## Al$_{3}$P$_{2}$As, (100) film, approximately 8 Å thick, {110} in cubic notation, with nitrogen replacing the outermost arsenic
PBEsol results
ionisation energy: 5.30 eV